DFT results

Ba2PbTe3 (P-3m1), -1% biaxial strain in the (0001) plane; PET-MAD-S 1.6 (machine-learned potential); energy relative to the unstrained cell: 1.218 meV/atom; mean in-plane stress, positive in tension: -0.484 GPa
Sc2InS (R-3m), +3% uniaxial strain along [1-100], other dimensions held; PET-MAD-S 1.6 (machine-learned potential); energy relative to the unstrained cell: 6.886 meV/atom; uniaxial stress, positive in tension: 3.387 GPa
ordered Ga0.8Al0.2Sb (Cm), -0.75% uniaxial strain along [0001]; r²SCAN; energy relative to the unstrained cell: 0.545 meV/atom; uniaxial stress, positive in tension: -0.768 GPa
ZrPt2S6 (C2/m), -0.5% uniaxial strain along [010]; rev-vdW-DF2; energy relative to the unstrained cell: 0.255 meV/atom; uniaxial stress, positive in tension: -0.773 GPa
Ba2HfGeO6 (P4/mmm), -1% uniaxial strain along [100]; PET-OMat-S (machine-learned potential); energy relative to the unstrained cell: 1.048 meV/atom; uniaxial stress, positive in tension: -2.468 GPa
TmMn2Ge2 (I4/mmm), -1.5% biaxial strain in the (110) plane; SevenNet-0 (machine-learned potential); energy relative to the unstrained cell: 4.865 meV/atom; mean in-plane stress, positive in tension: -3.183 GPa
Hf5TiC2N4 (C2/m), +1.5% biaxial strain in the (001) plane, other dimensions held; PET-MAD-S 1.6 (machine-learned potential); energy relative to the unstrained cell: 8.756 meV/atom; mean in-plane stress, positive in tension: 7.720 GPa
MgCdSeTe (R3m), +2% biaxial strain in the (10-10) plane; r²SCAN; energy relative to the unstrained cell: 4.783 meV/atom; mean in-plane stress, positive in tension: 1.304 GPa
La2NiCu (Amm2), +6.75% shear strain between [100] and [001]; PET-OMat-S (machine-learned potential); energy relative to the unstrained cell: 5.905 meV/atom; shear stress: 1.188 GPa
Mg2ZrTiO6 (R3), +3% biaxial strain in the (11-20) plane, other dimensions held; rigid-ion Morse (force field); energy relative to the unstrained cell: 25.80 meV/atom; mean in-plane stress, positive in tension: 11.64 GPa
Co5CuTi6 (Cmmm), +1% biaxial strain in the (100) plane; MACE-MPA-0 (machine-learned potential); energy relative to the unstrained cell: 1.572 meV/atom; mean in-plane stress, positive in tension: 1.840 GPa
CdHg3Zn4Se8 (P3m1), +1.6% biaxial strain in the (10-10) plane; GGA-PBEsol; energy relative to the unstrained cell: 3.430 meV/atom; mean in-plane stress, positive in tension: 1.368 GPa